Simulation summary

compound	symmetry	theory	V/N [A^3/atom]
orthorhombic Sc2RhB6	Pbam, orthorhombic	DFT-r2SCAN	9.5